According to DD-PBE0, interstitial O in amorphous In-Ga-Zn oxide (In:Ga:Zn = 10:1:1) (at a site where it rests at charge 0 as a peroxide ion, with O bonded to Ga at 1.86 Å, In at 2.40 Å, and O bonded to Zn at 2.19 Å, In at 2.20 Å, In at 2.22 Å, Fermi level at the conduction band minimum, against ½O2) (remark: a learned potential made the glass; not checked against measurements, and a related check on crystals missed; a single hole may be bound too weakly; one site in one model) has a defect formation energy, q = -1 of -0.39 eV.

According to RPBE//rev-vdW-DF2, SiH$_{2}$N(C(CH$_{3}$)(NCH$_{3}$))(CH$_{3}$)(ads) on Cu(111) (remark: the same calculation in rev-vdW-DF2 missed its lab check) has an energy of formation from CH$_{4}$(g), NH$_{3}$(g), SiH$_{4}$(g) and H$_{2}$(g) of 5.43 eV.

At the r²SCAN+rVV10//rev-vdW-DF2 level, surface-bound MoO(HCl)(NH$_{2}$) on (001)-oriented, Mo/N-terminated beta-phase Mo$_{2}$N (remark: the same calculation in rev-vdW-DF2 missed its lab check; some starts fell apart, so it may be short-lived) shows an E$_{form}$ (ref. Mo(s), HCl(g), NH$_{3}$(g), H$_{2}$O(g), H$_{2}$(g)) of -1.57 eV.

According to r²SCAN+rVV10//rev-vdW-DF2, Cu(dmap) adsorbed on Al-terminated θ-CuAl2(001) (dmap: 1-dimethylamino-2-propoxide) (remark: the same calculation in rev-vdW-DF2 missed its lab check) has an E$_{form}$ (ref. Cu(s), CH$_{4}$(g), H$_{2}$O(g), NH$_{3}$(g), H$_{2}$(g)) of 2.96 eV.

According to optB88-vdW//rev-vdW-DF2, CH$_{2}$C(CH)O* on Rh(111) (remark: the same calculation in rev-vdW-DF2 missed its lab check) has a formation energy relative to CH$_{4}$(g), H$_{2}$O(g) and H$_{2}$(g) of 3.37 eV.

At the GGA-PBEsol level, V_Mo on the bcc Mo(211) surface (unreconstructed surface) (remark: not checked against measurements) shows an E$_{form}$ vs. bulk of 0.87 eV.

At the optB88-vdW//rev-vdW-DF2 level, CNC* on Ni(111) (remark: the same calculation in rev-vdW-DF2 missed its lab check) shows a formation energy relative to CH$_{4}$(g), NH$_{3}$(g) and H$_{2}$(g) of 4.54 eV.

At the rev-vdW-DF2 level, adsorbed Ta(HCl)(NH)Cl on ε-TaN(10$\bar{1}$1) (N termination) (remark: this method missed its lab check; some starts fell apart, so it may be short-lived) shows a formation energy w.r.t. Ta(s) + HCl(g) + NH$_{3}$(g) + H$_{2}$(g) of -3.61 eV.

At the rev-vdW-DF2 level, CH$_{3}$O on N/Ti-terminated TiN(100) (remark: this method missed its lab check) shows a formation energy relative to CH$_{4}$(g), H$_{2}$O(g) and H$_{2}$(g) of -0.02 eV.

At the HSE level, interstitial O in a non-crystalline In-Ga-Zn mixed oxide (In:Ga:Zn = 1:3:6 by moles of metal) (E$_{F}$ = E$_{c}$, μ = ½E(O$_{2}$), O_a–O_b peroxo species when q = 0, r(O_a–Zn) = 1.96, 1.98 Å, r(O_b–Zn) = 2.01, 2.07 Å) (remark: a learned potential made the glass; not checked against measurements, and a related check on crystals missed; one site in one model) shows a defect formation energy, q = -2 of -1.40 eV.

At the r²SCAN level, fluorine interstitial defect in a-In-Ga-O, In/Ga = 1/2 (site occupied as fluoride at defect charge -1, F bound 2.00 Å from Ga and 2.17 Å from In, electron chemical potential at the CBM, ½F$_{2}$ reference state) (remark: a learned potential made the glass; not checked against measurements; one site in one model) shows a defect formation energy, q = -1 of -2.93 eV.

According to HISS, interstitial O in amorphous In-Ga-Zn oxide (In:Ga:Zn = 3:1:2) (at a site where it rests at charge 0 as a peroxide ion, with O bonded to Ga at 1.95 Å, Zn at 2.38 Å, and O bonded to Zn at 1.98 Å, In at 2.40 Å, In at 2.50 Å, Fermi level at the conduction band minimum, against ½O2) (remark: a learned potential made the glass; not checked against measurements, and a related check on crystals missed; a single hole may be bound too weakly; one site in one model; includes a lasting rearrangement of the glass) has a defect formation energy, q = -1 of -0.26 eV.

At the rev-vdW-DF2 level, CHCHCHCHCHO adsorbed on Ir(111) (remark: this method missed its lab check; some starts fell apart, so it may be short-lived) shows a formation energy relative to CH$_{4}$(g), H$_{2}$O(g) and H$_{2}$(g) of 4.41 eV.

At the optB88-vdW//rev-vdW-DF2 level, CH3NH adsorbed on Al/Ir-terminated IrAl(110) (remark: the same calculation in rev-vdW-DF2 missed its lab check) shows a formation energy relative to CH$_{4}$(g), NH$_{3}$(g) and H$_{2}$(g) of 0.33 eV.

According to optB88-vdW//rev-vdW-DF2, CHCHCHC on Al/Ni-terminated NiAl(110) (remark: the same calculation in rev-vdW-DF2 missed its lab check) has a ΔE$_{form}$ (ref. CH$_{4}$(g) and H$_{2}$(g)) of 5.29 eV.

According to RPBE//rev-vdW-DF2, SiCl$_{3}$ on Si-terminated h-MoSi$_{2}$(10$\bar{1}$1) (remark: the same calculation in rev-vdW-DF2 missed its lab check) has a formation energy relative to HCl(g), SiH$_{4}$(g) and H$_{2}$(g) of -1.99 eV.